DFT results

Crystal, System, Method, Remark, Result
freestanding (011)-oriented monoclinic Hf0.5Zr0.5O2 (P21/c) thin film with a thickness of 8 cation layers, "Hf and Zr on alternating planes, each surface covered with 4 H2O per 38 Å² cell", r2SCAN+rVV10, not checked against measurements; some molecules are loosely bound and turn easily; sensitive to the arrangement of H, mean length of the bonds from μ_3-OH to cations on the lower-vacuum-level face 2.27 Å; average net Bader charge of OH with 3 cation neighbors at the lower-vacuum-level surface -0.70 e; mean Bader charge of H2O bound to no cations (at the face with the lower vacuum level) -0.03 e; average bond distance d_avg on the lower-vacuum-level face for H2O coordinated by 1 cation 2.30 Å; average H2O Bader charge on the termination with the lower vacuum level (species bound to 1 cation) -0.01 e
a free-standing (110) film of 8 cation layers cut from polar orthorhombic (Pca21) HfO2, "polar axis c, with 3 HCl taken up on each face per 36 Å² cell", r2SCAN+rVV10, not checked against measurements; some molecules are loosely bound and turn easily; sensitive to the arrangement of H, mean length of the bonds from μ_3-OH to cations on the lower-vacuum-level face 2.20 Å; average net Bader charge of OH with 3 cation neighbors at the lower-vacuum-level surface -0.67 e; mean Bader charge of H2O bound to no cations (at the face with the lower vacuum level) 0.03 e